Computed values

crystal  space group  theory  result
Y8Si  C2/m  r2SCAN  V/N 31 Å³ per atom
GaBAs2  I-42d  r2SCAN+rVV10  shear modulus 78 GPa; modulus of elasticity 187 GPa